Formula, Case, Method, Remark, Result
gas-phase abstraction Rh(EtCp)(chd) + Br → Rh(cyclo[CH2CHCHCHCHCH])(EtCp) + HBr, "chd: 1,3-cyclohexadiene", r²SCAN-D4//ωB97X-D3(BJ), the same calculation in ωB97M-V missed its lab check on activation energies; the saddle lies below the separated products, activation enthalpy ΔH‡ at 298 K for the doublet pathway from isolated reactants -61.3 kJ mol⁻¹
the reaction Rh(CF3C(O)CC(CF3)O)* → Rh* + CF3C(O)CC(CF3)O* on Rh(100), -, harmonic transition-state theory on RPBE//rev-vdW-DF2, a bond is so stretched that an adsorbate may be little more than its pieces; a ligand is bound by another atom than usual, log10(kf/s⁻¹) at 200 °C 6.3; log10(kf/s⁻¹) at 300 °C 7.4; log10(kf/s⁻¹) at 400 °C 8.2